We ran r2SCAN on UYO₄ in R3̄m, rhombohedral and found that its volume is 12.8 Å^3/atom.